Task: estimate the PBEsol result for Ir₃NiZr₂ (R3̄m, rhombohedral) (remark: doubtful: the cell and its end members may not have kept one structure).
Answer: energy of mixing from ZrNi2 and ZrIr2 in the Fd-3m structure -64.94 meV/atom

Q: What does r2SCAN give for Zr2Ni3Ir (R-3m) (remark: doubtful: the cell and its end members may not have kept one structure)?
A: The energy of mixing from ZrNi2 and ZrIr2 in the Fd-3m structure is -84.66 meV/atom.

Task: estimate the mBEEF result for IrNiZr (Imma, orthorhombic) (remark: doubtful: the cell and its end members may not have kept one structure).
Answer: energy of mixing from ZrNi2 and ZrIr2 in the Fd-3m structure -95.86 meV/atom